Simulation summary

Crystal; Space group; Case; Theory; Calculated VBM–CBM gap [eV]; experiment
tantala; Pmmn, No. 59; +0.8% biaxial strain parallel to (100); TASK; 3.53; unstrained Ta2O5 (phase not stated): band gap 3.9 eV
ScTi3N4; Pm-3m, No. 221; -; HISS; 0.00; -
SnIn4S7; P-3m1, No. 164; -; HSE06 hybrid DFT; 0.45; -
MgZrNi2; P4/mmm; -; r2SCAN meta-GGA; 0.00; -
ZnIn2O4; Imma; -; HSE06 hybrid DFT; 2.10; -
SrMg2AsSb; P3m1; -; GW (G0W0@HSE06); 1.94; -
TaNbCSn; P-3m1, No. 164; -; HSE06 hybrid DFT; 0.00; -
Sn2GeSiO8; Cmmm, No. 65; -; B1WC; 3.10; -
GdCo2IrPt2; Imma, No. 74; -; DFT (PBEsol); 0.00; -
Al3NAs2; I-4m2, No. 119; (001) biaxial strain, ε_∥ = +4.5%, ε_⊥ = 0; HSE06 hybrid DFT; 1.14; -
Pt5Au; P4/mmm, No. 123; +1.2% biaxial strain parallel to (001); WC; 0.00; -
CsAu2RhCl6; R-3, No. 148; -; DD-RSH-CAM; 4.03; -